Calculated properties

r2SCAN+rVV10 run on single Au adatom on Ru(0001) with both in-plane lattice constants reduced by 3% (remark: not checked against measurements) finished: adatom migration barrier for hopping in the most favorable direction = 0.098 eV